When solid Tm(C17H29)2(BH4) (C17H29 has SMILES CC(C)(C)c1cc(C(C)(C)C)[c-](C(C)(C)C)c1) (molecular crystal, space group C2/c, 2 formula units per primitive cell) is calculated with rev-vdW-DF2, the ⟨Tm–C⟩ is 2.644 Å, the ⟨Tm–B⟩ is 2.613 Å, the shortest nonbonded H...H distance between molecules is 2.04 Å, the nearest B–H distance between neighboring molecules is 2.84 Å and the nearest C–H distance between neighboring molecules is 2.95 Å.

When an Ag-for-Al substitution (Ag<sub>Al</sub>) in corundum (alumina) (total spin moment of 1 μB in the +1 charge state and 2 μB in the 0 charge state) is calculated with r2SCAN meta-GGA (remark: such values missed their lab check), the Franck–Condon relaxation energy in charge state +1 after a vertical transition from charge state 0 is 0.83 eV, the dimensionless Huang–Rhys coupling constant S for the defect relaxing in charge state +1 from its charge 0 geometry is 12, the ħΩ (charge +1, +1/0 configuration coordinate) is 52 meV, the Franck–Condon relaxation energy in charge state 0 after a vertical transition from charge state +1 is 1.00 eV, the dimensionless Huang–Rhys coupling constant S for the defect relaxing in charge state 0 from its charge +1 geometry is 14 and the ħΩ (charge 0, +1/0 configuration coordinate) is 56 meV.